| formula | symmetry | method | absorption threshold for vertical transitions at α = 1 μm⁻¹ [eV] | calculated absorption onset relative to the band gap [eV] | absorption threshold for vertical transitions at α = 10 μm⁻¹ [eV] | absorption coefficient at 589 nm from direct transitions [per μm] | limiting efficiency of a 0.5-micrometre-thick solar cell based on the direct absorption spectrum [%] |
|---|---|---|---|---|---|---|---|
| RbSbClF3 | P-1 | r2SCAN shifted to the HSE06 gap | 5.56 | 0.30 | 5.63 | 0.00 | 0.0 |
| C16H24Cl4CuN2 | C2 | r2SCAN+rVV10 shifted to the HSE06 gap | 3.36 | 0.40 | 3.98 | 0.00 | 1.3 |